First-principles data

crystal & symmetry & case & method & electron affinity [eV] \\
\hline
ZrS$_2$Br$_2$ & - & nanosheet & DFT-HSE06 & 4.3 \\
Cd$_5$SSe$_2$Te$_2$ & Cm, monoclinic & (010) facet, 4.4 Å film & DFT-HSE06 & 3.3 \\
UPO$_4$Cl & Cmcm, orthorhombic & (001) facet, 7.0 Å film & DFT-HSE06 & 3.5 \\
Hg$_2$ZnO$_3$ & Cmc2$_1$, orthorhombic & (100) facet, 10.5 Å film & r2SCAN+D3(BJ) & 4.8 \\
InS & R-3m, rhombohedral & nanosheet, 3 layers & OFR2 & 4.6 \\
Ba2AlSiP & P21/m & (010) surface, 4.3 Å film & DFT-HSE06 & 1.4 \\
CdZn$_3$S$_2$Se$_2$ & Cm, monoclinic & (010) facet, 7.9 Å film & DFT-r2SCAN & 3.7 \\
Zr3TiS8 & - & neutral Zr vacancy in a sheet, 36-atom cell & DFT-r2SCAN & 5.4 \\